First-principles data

With rVV10, we obtain for the Va_Zr^0 defect (site 1 of 2) in monoclinic ordered Zr0.75Ti0.25Te2 [C2/m, monoclinic] (cell size N_atoms = 24) a density of states within about 0.4 eV of the Fermi level of 0.591 states/eV per atom.